| Compound | Space group | System | Theory | Remark | Result |
|---|---|---|---|---|---|
| BaC2O2N4·3H2O | P21/c | (100) surface | r2SCAN+rVV10 | - | surface energy γ 0.3 J/m² |
| La2AgIn8 | P4/mmm | - | revTPSS | - | theoretical energy gap 0.0 eV |
| Hf3Si4Zr2 | No. 92 | (112) face | DFT (r2SCAN) | - | surface energy γ 2.2 J/m² |
| Cu4Ni3Zn | No. 12 | (101) face | DFT (r2SCAN) | - | surface energy γ 1.7 J/m² |
| Bi3O6Sc | No. 148 | (11-20) face | DFT (r2SCAN) | with the NH3 split | E_ads (NH3, metal/metalloid ion site) -0.22 eV |
| Ni2Pd13 | No. 2 | - | DFT (r2SCAN) | - | mean atomic volume 15 A^3/atom |
| RaTaS3 | P63/mmc | - | r2SCAN+rVV10 | - | formation energy from the elements -1.8 eV atom⁻¹ |
| Ba3IrO5 | No. 71 | - | hybrid DFT (HSE06) | - | theoretical energy gap 1.3 eV |
| NiSnTm | No. 62 | (210) face, without spin polarization | r2SCAN+rVV10 | - | work function φ 3.8 eV |
| Ga2GeMgN4 | No. 31 | - | DFT (r2SCAN) | - | weighted surface energy of the Wulff shape 1.995 J/m²; percentage area of the main crystallographic form in the equilibrium habit 36 %; particle flatness (Wulff model) 1.06 |
| CuGeInS4 | No. 82 | (100) face | r2SCAN+rVV10 | - | semilocal ionisation potential IP = E_vac − EV 6.63 eV; semilocal EA 4.96 eV |
| NaMgF3 | Pnma | - | hybrid DFT (HSE06) | - | theoretical Eg (direct) 9.51 eV |